With PBEsol+SOC, we obtain for S substituting for Cl (site 3 of 3) in a sheet of VNICl3 (8.33% S) a net spin moment of the cell of 0.989 μB, a largest spin moment on one atom of 0.322 μB and a largest orbital moment on one atom, in size of 0.008 μB.